Computed values

| crystal | space group | system | theory | remark | base-10 logarithm of the solid solubility of fluorine at 100 °C in atoms per matrix atom | base-10 logarithm of the solid solubility of fluorine at 400 °C in atoms per matrix atom | base-10 logarithm of the solid solubility of fluorine at 800 °C in atoms per matrix atom |
|---|---|---|---|---|---|---|---|
| divanadium nitride | P-31m | fluorine in an interstitial position (F_i), F2 partial pressure of 1 bar, provided no compound precipitates | RPBE on rescaled r²SCAN geometries | not checked against measurements | -7.1 | -6.2 | -5.7 |
| moly disilicide | I4/mmm | fluorine in an interstitial position (F_i), in 1 bar HF + 1 bar H2, provided no compound precipitates | r²SCAN | not checked against measurements | -73.8 | -42.9 | -28.5 |
| N3Nb4 | I4/mmm | fluorine in an interstitial position (F_i), F kicks out one N and occupies its site, HF and H2 partial pressures of 1 bar each, neglecting compound formation | RPBE on rescaled r²SCAN geometries | not checked against measurements; the lowest interstitial has a host atom off its site, which may take a high barrier to reach | -31.0 | -19.0 | -13.4 |
| molybdenum mononitride | Pnma | fluorine in an interstitial position (F_i), F2 partial pressure of 1 bar, provided no compound precipitates | r²SCAN+rVV10 on rescaled r²SCAN geometries | not checked against measurements; the defect's cell may have distorted, which slightly raises its energy | -25.9 | -16.6 | -12.3 |